First-principles data

At the r²SCAN+rVV10 level, the etch step *TaF2 + *F → TaF3(g) (the Ta is an adatom, and takes F from the terrace) on Ta(110) with 7.3 F/nm² on the terrace (1.23 nm² slab cell) (remark: not checked against measurements) shows an activation energy barrier of 1.08 eV and a reverse activation barrier relative to an intermediate of 0.56 eV.
According to rev-vdW-DF2, the band of the Si-O stretch of OH bonded to Ru and Si (mixed with the bend of CH bonded to two C and Ru; one mode per cell) at the reacting site before the step O-Ru(C5H5)* + H2O + H2O → O-Ru(OH)* + CpH + H2O (earlier: RuCp2 binds at O-H and loses Cp as CpH) on α-cristobalite SiO2(101) with 4.9 single silanols per nm² (1.6 nm² cell) has an average bond length for the stretching mode of 1.675 Å.
At the GGA-PBEsol level, wurtzite GaN co-doped with Zn (25% of cation sites) and Ge (25% of cation sites) (cell and ions relaxed to zero stress, single Ga24Zn12Ge12N48 SQS cell) (remark: not checked against measurements) shows an electromechanical coupling factor kt² of 1.1 %.
According to ωB97X-D3(BJ), the transition structure for formation of B(CH3)3 and Al(CH3)2Br via gas-phase ligand exchange of BBr(CH3)2 with Al(CH3)3 (on the S = 0 spin surface) has an unsigned imaginary frequency νi of 192 cm-1 and a Hirshfeld fragment charge (first reactant) of 0.14 e.
According to RPBE, Ti diffusion along the coincidence interface of Ru(0001) with Ti-terminated TiN(111) (16:13 surface unit cells, twist angle 13.9°, in-plane strain in TiN of 0.3% and 0.3%) (remark: the same calculation in r2SCAN missed its lab check; an idealized interface) has an energy barrier for migration along [2-1-10] of the pair formed by Ti on a Ru site and a Ru vacancy of 2.30 eV and an energy barrier for migration along [01-10] of the pair formed by Ti on a Ru site and a Ru vacancy of 2.30 eV.
At the DD-PBE0 on HSE06 geometries level, Be replacing Si in 4H-SiC (4H polytype, charge 0, spin 1, on the hexagonal site of Si, about Cs symmetry, nucleus: Si with 4 C at 1.87 to 1.90 Å, 1.87 Å from the atom with the most spin, mean of 2 alike, the lower in isotropic coupling's size of 2 such) (remark: the isotropic part lacks core polarization) shows a ²⁹Si isotropic hyperfine coupling constant of 8.70 MHz and a ²⁹Si anisotropic hyperfine parameter b (with A∥ = a + 2b) of -0.86 MHz.
According to HSE, Zr replacing Al next to Ti replacing Al in aluminum nitride AlN (lowest-energy structure taken separately for each charge) (remark: not checked against measurements) has a P_min (q = 0), lowest principal value of the elastic dipole tensor Pij (P > 0 for expansion) of 5.3 eV, a median of the three elastic dipole tensor eigenvalues for the defect with charge 0 (positive when the crystal tends to expand) of 23.5 eV and an elastic dipole tensor, max. principal value (q = 0, > 0 for expansion) of 23.9 eV.
According to optB88-vdW//rev-vdW-DF2, the surface reaction Ir(hfac)(CO)2* -> Ir(hfac)(CO)* + CO* over the (211) facet of Ir precovered with 2.2 Si per nm² (1.82 nm² cell, hfac: hexafluoroacetylacetonate) (remark: the same calculation in rev-vdW-DF2 missed its lab check on clean surfaces' barriers; it binds differently on the clean surface) has a transition-state energy relative to that on the clean surface, both referenced to the gas phase of 0.78 eV.
According to HSE06 on r²SCAN geometries, an O atom (bonded to 3 Ga; 2.99 Å from the defect) at an O vacancy (charge 0; the missing O was bonded to 1 In and 2 Ga; nearest metals Ga at 1.7 Å, In at 1.8 Å, Ga at 2.4 Å, Ga at 3.4 Å and Ga at 3.4 Å) in a-In-Ga-O (cation ratio In:Ga = 1:2) (remark: such values missed their lab check; a learned potential made the glass; it may ionize in a larger cell) has a ¹⁷O quadrupole coupling C_Q (eQV_zz/h) of 6.25 MHz.
According to LAK with a full core hole on r²SCAN geometries, an O atom (neighbours Ga at 1.91 Å (which has 5 O), In at 2.07 Å (5 O), In at 2.17 Å (5 O); 2.17 Å from the defect) at an O vacancy (charge 0; the missing O was bonded to 3 In and 1 Ga; nearest metals In at 1.8 Å, In at 2.0 Å, Ga at 2.1 Å, In at 2.7 Å and Ga at 3.7 Å) in a-In-Ga-O (cation ratio In:Ga = 3:1) (1 eV smearing, energy calibration from the experimental ZnO peak position) (remark: such values missed their lab check; a learned potential made the glass; it may ionize in a larger cell) has an O K-edge absorption threshold (taken at a cross-section of 0.25 Mb) of 530.80 eV, an O K-edge absorption centroid position in the 528–548 eV window of 538.11 eV, a 1st peak energy in O K-XANES (of 3 peaks) of 533.2 eV, an O K-edge NEXAFS peak energy (2nd peak out of 3) of 536.3 eV and an E_peak (O K-edge absorption, peak 3 of 3) of 538.8 eV.
At the r²SCAN ΔSCF on r²SCAN+rVV10 geometries level, an F atom (in FXe; bonded to Xe) of reacted XeF2 (split into FXe (on O) and F (on Zn)) on wurtzite ZnO(10-10) bearing 11.9 F per nm² after fluorination (0.75 nm⁻² coverage) (remark: not checked against measurements; the surface is metastable, as it has a lower form; other products may be lower) shows an initial-state contribution to the fluorine 1s chemical shift from fluorine bonded to xenon in XeF2 vapour of 0.67 eV.
According to GGA-PBEsol, a freestanding NW (wire axis ∥ [110], D = 1.91 nm) of CoAl intermetallic [Pm-3m, #221] (Al51Co51 per period, 102 atoms in total) (remark: not checked against measurements) has an excess energy with respect to bulk at 0 K of 0.428 eV per atom and an excess energy normalized by the nominal surface area at 0 K of 2.91 J m-2.
At the PBEsol on r²SCAN+rVV10 geometries level, a free-standing (110) film of 6 cation layers cut from rutile (P42/mnm) TiO2 (2×1 cell, bare, doped with 1 Ge for Ti per 38 Å² cell, dopants in the second cation layer) (remark: not checked against measurements) shows a solution energy (taking up rutile GeO2 and giving off rutile TiO2) of 0.273 eV per Ge and a doping-induced shift of the dopant-side vacuum level relative to the far-side vacuum level of -0.02 eV.
At the HSE06 on r²SCAN geometries level, an In atom (neighbours O at 2.14, 2.15, 2.15, 2.32 and 2.55 Å; H at 1.74 Å; nearest metal Ga at 3.24 Å; 1.74 Å from the defect) at interstitial H (charge -1; as H on metal; nearest metals In at 1.7 Å, In at 2.7 Å, In at 2.9 Å, In at 3.3 Å and In at 3.4 Å) in amorphous In-Ga oxide (In:Ga = 2:1) (remark: such values missed their lab check, which had only other elements; a learned potential made the glass; usually not the lowest form at this charge; includes a lasting rearrangement of the glass) shows a C_Q (e²qQ/h) of ¹¹⁵In of -407 MHz and a quadrupolar asymmetry parameter ηQ of 0.53.
According to r²SCAN + one-dimensional multiphonon theory with HSE06 coupling, the O self-interstitial in monoclinic ZrO2 [P21/c, #14] (μ_tot(q = 0) = 0 μB, μ_tot(q = -1) = 1 μB) (remark: a lower electronic state was found; one charge is never the lowest (negative U); one vibration describes it poorly; from an extrapolated curve; such values missed their lab check badly, and real capture can be far faster) has a direct multiphonon electron capture cross-section at 300 K, charge state 0 of 2.8e-16 cm².
At the r²SCAN level, La at the bcc Mo Σ9 (114)[1-10] symmetric tilt GB (solute swapped for a Mo atom 1.3 Å from the plane of the boundary, one per 0.84 nm² of boundary area) (remark: this method missed its lab check) shows a solute segregation energy, referenced to a substitutional site in bulk Mo (negative values favour segregation) of -2.10 eV.
At the ωB97X-D3(BJ) (ωB97X-V for some structures) level, the gas-phase reaction Ru(cymene) + Si(OH)3(Si(OH)3) → Ru(Si(OH)3)2(cymene) (second reactant: a molecular model of an oxygen vacancy, which is an Si-Si bond; surface modeled: silica; cymene: p-cymene) shows a molar activation entropy from infinitely separated reactants along the singlet reaction path at 1 bar and 298 K of -239.5 J/(mol K) and a ΔE_ZPE (singlet TS minus separated reactants) of 9.2 kJ/mol.
According to HISS + one-dimensional multiphonon theory with HSE06 coupling, Si on Hf's site in HfSiO4 [I41/amd] (net spin 2 μB at charge +2 and 1 μB at charge +1) (remark: the same atoms are lower as another defect; such values missed their lab check badly, and real capture can be far faster) has a hole trapping cross-section at 300 K, direct multiphonon mechanism, trap charge +1 before capture of 1.8e-20 cm².
According to r²SCAN+rVV10, the reaction Co(OCH3)2* → Co(OCH3)2(g) at the added Co atom (originally bonded to 4 Cl) on CoCl2 (10-14) with one CoCl2 unit added (1.49 nm² slab cell) (remark: not checked against measurements) has an energy required for desorption of the etch product of 2.30 eV.
According to transition-state theory with Eckart tunneling on r²SCAN-D4//ωB97X-D3(BJ), the gas-phase ligand exchange Ir(EtCp)(CO)2 + AlH3 → IrH(CO)2 + AlH2(EtCp) (remark: not checked against measurements; in ωB97M-V at 300 °C it's limited by the products' separation, so only an upper bound; one step's saddle wasn't found in DFT) has a log10 k at 100 °C (high-pressure limit, k in cm³ molecule⁻¹ s⁻¹) of -21.4, a log10 k at 200 °C (high-pressure limit, k in cm³ molecule⁻¹ s⁻¹) of -18.3, a log10 k at 300 °C (high-pressure limit, k in cm³ molecule⁻¹ s⁻¹) of -16.5 and a log10 k at 400 °C (high-pressure limit, k in cm³ molecule⁻¹ s⁻¹) of -15.8.
According to PBE0-D3(BJ)/SMD//B3LYP-D4, NH3-assisted hydrolysis of the Ge–Ge bond in the germanium cluster model GeH(GeH3)2-GeH3 in aqueous solution (3 additional explicit water molecules, 1 M etchant, direct pathway without adduct formation) (remark: this method missed its lab check) has a G(reactant complex) − G(separated reactants) at 25 °C of 24.3 kJ/mol, an intermediate free energy referenced to the free reactants (bond broken, entering group bonded to the centre, 25 °C) of 121.2 kJ/mol, a ΔG(separated reactants → TS2) at 25 °C (H transfer) of 135.4 kJ/mol and a G_rel of the product complex (25 °C, reference: infinitely separated reactants) of 58.1 kJ/mol.
At the r²SCAN+rVV10 level, the reaction Hf(hfac)* + F* + Hhfac(g) → Hf(hfac)2* + HF(g) at a top Hf atom (originally bonded to 6 F; already out on the surface, 6.3 Å from its lattice site) on fluorinated m-HfO2(-111) with 18.3 F/nm² (reconstructed surface, 1.31 nm² cell) (remark: not checked against measurements; crowded by its periodic images; the surface has many rebuilt forms, and lower ones may exist; the surface is metastable, as it has a lower form) shows a ligand-uptake reaction energy of -0.98 eV.
According to r²SCAN, the (010) facet of molybdenum carbide Mo2C [Pbcn, #60] (ζ-Fe2N-type structure, axes a < c < b, 18.2 Å slab, relaxed in the 1×1 cell, cut between atomic planes 1.54 Å apart, with Mo and C outermost on both sides, for the outermost C atom) (remark: r2SCAN probably overstates the clean faces' magnetism) has an outward displacement from the ideal bulk position of 0.06 Å, a lateral displacement relative to the bulk-terminated position of 0.00 Å, a Bader charge of -1.27 e and a nearest C–Mo separation of 2.031 Å.
At the harmonic transition-state theory on optB88-vdW//rev-vdW-DF2 level, the reaction Co(acac)3* + H* → Co(acac)2* + Hacac* on Co/Si-terminated CoSi(100) precovered with 10.2 H per nm² (1.56 nm² cell, Hacac: acetylacetone (enol), acac: acetylacetonate) (remark: the same calculation in rev-vdW-DF2 missed its lab check on clean surfaces' barriers; the barrier may be too low, as DFT didn't follow the whole path; DFT didn't follow the whole path; may be too fast, as any rise to the separated fragments isn't counted) shows a log10 of the forward rate coefficient in s⁻¹ per surface site at 200 °C, for unit coverages of the reactants of -0.8, a log10 of the forward rate coefficient in s⁻¹ per surface site at 300 °C, for unit coverages of the reactants of 1.2 and a log10 of the forward rate coefficient in s⁻¹ per surface site at 400 °C, for unit coverages of the reactants of 2.5.